Calculated properties

r²SCAN+rVV10 run on trigonal Ca2CdS3 (01-13) [P-3m1, no. 164] finished: surface energy = 0.7 J/m2
r2SCAN run on tetragonal Zr2GeSiSbTe [P-4m2, no. 115] finished: energy of formation = -0.8 eV/atom